Simulation summary

Calculations on C3NbTa2 in P-3m1, #164 with SevenNet-0 (machine-learned potential) yield a Voigt–Reuss–Hill shear modulus of 130.4 GPa, a Hill Young's modulus E_H of 342.5 GPa, an elastic tensor component C11 of 469.6 GPa, an elastic tensor component C12 of 202.5 GPa, an elastic tensor component C13 of 244.3 GPa and an elastic tensor component C33 of 423.9 GPa.
With PET-OMat-S+D3(BJ) (machine-learned potential), we obtain for Hg4TeSe3 in P-43m a Voigt–Reuss–Hill shear modulus of 13.59 GPa, a Hill Young's modulus E_H of 36.90 GPa, a highest Gamma-point phonon wavenumber of the calculated cell of 159.5 1/cm, an energy of mixing ΔE_mix (reference states: HgSe and HgTe, both in space group F-43m) of 5.071 meV/atom, a ν_VRH of 0.358 and a longitudinal sound speed in the polycrystalline material of 2.799 km/s.
With SevenNet-l3i5 (machine-learned potential), we obtain for GeSiSn2 in P3m1, #156 a Voigt–Reuss–Hill shear modulus of 17.57 GPa, a Hill Young's modulus E_H of 47.57 GPa, an elastic tensor component C11 of 68.46 GPa, an elastic tensor component C12 of 38.27 GPa, an elastic tensor component C13 of 46.01 GPa and an elastic tensor component C33 of 104.5 GPa.
With MACE-MPA-0 (machine-learned potential), we obtain for Co2Cu3 in Immm a Voigt–Reuss–Hill shear modulus of 63.92 GPa and a Hill Young's modulus E_H of 167.4 GPa.
With SevenNet-l3i5 (machine-learned potential), we obtain for C4NbTi7 in R3m, #160 a Voigt–Reuss–Hill shear modulus of 65.73 GPa, a Hill Young's modulus E_H of 167.6 GPa, an elastic tensor component C11 of 213.0 GPa, an elastic tensor component C12 of 83.21 GPa, an elastic tensor component C13 of 72.15 GPa and an elastic tensor component C33 of 238.6 GPa.
Calculations on rock-salt CaS in Fm-3m with DFT (PBEsol) yield a Voigt–Reuss–Hill shear modulus of 42.16 GPa, a Hill Young's modulus E_H of 102.9 GPa, an elastic tensor component C11 of 138.8 GPa, an elastic tensor component C12 of 22.69 GPa, an elastic tensor component C44 of 33.95 GPa and a ν_VRH of 0.221.
Calculations on Ba3O2Pb2Sr3 in P-4m2, #115 with SevenNet-l3i5 (machine-learned potential) yield a Voigt–Reuss–Hill shear modulus of 15.80 GPa, a Hill Young's modulus E_H of 41.15 GPa, an elastic tensor component C11 of 53.99 GPa, an elastic tensor component C12 of 24.93 GPa, an elastic tensor component C13 of 25.22 GPa and an elastic tensor component C33 of 52.90 GPa.
With DFT (PBE), we obtain for CdMnSe2 in R3m a Voigt–Reuss–Hill shear modulus of 14.42 GPa, a Hill Young's modulus E_H of 39.27 GPa, an elastic tensor component C11 of 71.53 GPa, an elastic tensor component C12 of 39.07 GPa, an elastic tensor component C13 of 33.15 GPa and an elastic tensor component C33 of 73.16 GPa.
Calculations on Mg4Si3GeN8 in P1 with SevenNet-l3i5+D3(BJ) (machine-learned potential) yield a Voigt–Reuss–Hill shear modulus of 96.90 GPa, a Hill Young's modulus E_H of 244.7 GPa, a highest Gamma-point phonon wavenumber of the calculated cell of 917.6 1/cm, an energy of mixing ΔE_mix (reference states: MgGeN2 and MgSiN2, both in space group Pna21) of 6.968 meV/atom, a ν_VRH of 0.263 and a longitudinal sound speed in the polycrystalline material of 9.286 km/s.
Calculations on BiSb3Se2Te4 in Cm, #8 with PET-OMat-S (machine-learned potential) yield a Voigt–Reuss–Hill shear modulus of 8.70 GPa and a Hill Young's modulus E_H of 21.19 GPa.
With PET-OMat-S (machine-learned potential), we obtain for AlAsNi2 in Pmn2_1, #31 a Voigt–Reuss–Hill shear modulus of 41.29 GPa, a Hill Young's modulus E_H of 112.0 GPa, a ν_VRH of 0.356, a longitudinal sound speed in the polycrystalline material of 5.215 km/s, an isotropic aggregate V_S of 2.467 km/s and a θ_D from elastic constants of 347.8 K.
With PET-OMat-S (machine-learned potential), we obtain for Fe2SiSn in P-6m2, #187 a Voigt–Reuss–Hill shear modulus of 58.15 GPa, a Hill Young's modulus E_H of 151.9 GPa, an elastic tensor component C11 of 215.5 GPa, an elastic tensor component C12 of 121.7 GPa, an elastic tensor component C13 of 67.21 GPa and an elastic tensor component C33 of 236.9 GPa.
With PET-OMAD-S (machine-learned potential), we obtain for Si4TaTi3 in Pmmm, #47 a Voigt–Reuss–Hill shear modulus of 49.55 GPa, a Hill Young's modulus E_H of 133.1 GPa and a ν_VRH of 0.343.
Calculations on GePb2SiC3Sn in P1 with PET-OMAD-S (machine-learned potential) yield a Voigt–Reuss–Hill shear modulus of 55.57 GPa, a Hill Young's modulus E_H of 139.7 GPa, a highest Gamma-point phonon wavenumber of the calculated cell of 719.2 1/cm and an energy of mixing ΔE_mix (reference states: GeSi3C3Sn and GePb3C3Sn, both in space group Cm) of -5.913 meV/atom.
Calculations on AsLi2PZn2 in P-4m2, #115 with PET-OMAD-S (machine-learned potential) yield a Voigt–Reuss–Hill shear modulus of 47.07 GPa, a Hill Young's modulus E_H of 112.8 GPa, an energy of mixing ΔE_mix (reference states: LiZnAs and LiZnP, both in space group F-43m) of 4.775 meV/atom, a ν_VRH of 0.198, a longitudinal sound speed in the polycrystalline material of 5.380 km/s and an isotropic aggregate V_S of 3.301 km/s.
With SevenNet-l3i5 (machine-learned potential), we obtain for BiLi2NbO6 in R-3, #148 a Voigt–Reuss–Hill shear modulus of 64.57 GPa, a Hill Young's modulus E_H of 164.4 GPa, an elastic tensor component C11 of 210.4 GPa, an elastic tensor component C12 of 67.62 GPa, an elastic tensor component C13 of 87.44 GPa and an elastic tensor component C33 of 181.3 GPa.
With SevenNet-0 (machine-learned potential), we obtain for HfTiC2 in C2/m a Voigt–Reuss–Hill shear modulus of 145.3 GPa, a Hill Young's modulus E_H of 365.7 GPa and a ν_VRH of 0.258.
With SevenNet-l3i5 (machine-learned potential), we obtain for Al2AsGa2InSb4 in Cm, #8 a Voigt–Reuss–Hill shear modulus of 18.42 GPa, a Hill Young's modulus E_H of 48.28 GPa, a highest Gamma-point phonon wavenumber of the calculated cell of 301.4 1/cm and an energy of mixing ΔE_mix (reference states: InGa2Al2Sb5 and InGa2Al2As5, both in space group Cm) of 12.27 meV/atom.
Calculations on As3Ga2In2P in Pmm2, #25 with DFT (PBEsol) (remark: doubtful: the smearing may have much effect on the result) yield a Voigt–Reuss–Hill shear modulus of 33.87 GPa, a Hill Young's modulus E_H of 85.57 GPa, a ν_VRH of 0.263, a Vickers hardness predicted by an empirical model of 5.114 GPa, a longitudinal sound speed in the polycrystalline material of 4.475 km/s and an isotropic aggregate V_S of 2.537 km/s.
Calculations on Co4Fe5Ni in P4/mmm, #123 with EAM (force field) yield a Voigt–Reuss–Hill shear modulus of 62.70 GPa, a Hill Young's modulus E_H of 168.0 GPa, an elastic tensor component C11 of 203.1 GPa, an elastic tensor component C12 of 160.1 GPa, an elastic tensor component C13 of 160.1 GPa and an elastic tensor component C33 of 202.9 GPa.
With PET-MAD-S 1.6 (machine-learned potential), we obtain for Ca3LaSn2 in P-3m1, #164 a Voigt–Reuss–Hill shear modulus of 25.89 GPa, a Hill Young's modulus E_H of 64.53 GPa, a highest Gamma-point phonon wavenumber of the calculated cell of 208.6 1/cm, a ν_VRH of 0.246, a longitudinal sound speed in the polycrystalline material of 4.135 km/s and an isotropic aggregate V_S of 2.400 km/s.
Calculations on AlAs2Ga2P in I-4m2, #119 with PET-OMAD-S (machine-learned potential) yield a Voigt–Reuss–Hill shear modulus of 37.21 GPa, a Hill Young's modulus E_H of 94.67 GPa, an elastic tensor component C11 of 127.7 GPa, an elastic tensor component C12 of 27.58 GPa, an elastic tensor component C13 of 52.40 GPa and an elastic tensor component C33 of 102.8 GPa.
Calculations on Sr2HfTiO6 in Fm-3m with DFT (PBE) yield a Voigt–Reuss–Hill shear modulus of 98.51 GPa, a Hill Young's modulus E_H of 246.8 GPa, a ν_VRH of 0.253, a longitudinal sound speed in the polycrystalline material of 6.911 km/s, an isotropic aggregate V_S of 3.976 km/s and a θ_D from elastic constants of 555.4 K.
With MACE-MPA-0 (machine-learned potential), we obtain for In2GaAl4PAs6 in Cm a Voigt–Reuss–Hill shear modulus of 30.03 GPa, a Hill Young's modulus E_H of 78.97 GPa, a highest Gamma-point phonon wavenumber of the calculated cell of 395.8 1/cm and an energy of mixing ΔE_mix (reference states: Ga3Al4PAs6 and In3Al4PAs6, both in space group Cm) of 1.949 meV/atom.